First-principles data

inward migration of N at the NiSi2(111) surface with Si termination, most weakly bound N adatom at a coverage of 5.9 atoms/nm² (3 per cell), the rest remaining adsorbed, from its most stable surface site to its most stable subsurface site within 2.58 Å of the surface
functional: r²SCAN+rVV10 + harmonic transition-state theory on rescaled rev-vdW-DF2 geometries and vibrations
remark: not checked against measurements; the layer reconstructs the surface, and other reconstructions may be lower; a whole plane shifted sideways, so it may depend on the slab's size; the saddle leads to a state with a displaced host atom
log₁₀(k/s⁻¹) at 200 °C: -3.3
log₁₀(k/s⁻¹) at 300 °C: -0.5
log₁₀(k/s⁻¹) at 400 °C: 1.5

ZnSe (F-43m) with Na on 3.12% of the Zn sites (6.9×10²⁰ cm⁻³), periodic array of neutral dopants, at the undoped r2SCAN lattice, no spin-orbit coupling
functional: TASK on r²SCAN geometries
remark: not checked against measurements
distance of EF below the VB edge (undoped host, equal number of holes, jellium countercharge): 0.145 eV